Simulation summary

## ε-Au₃In
r²SCAN+rVV10 results
density ρ: 16.22 g/cm3
decomposition energy (negative if stable): 0 meV/atom
E_coh per atom: 3.67 eV atom⁻¹
DOS(EF): 0.31 per eV per atom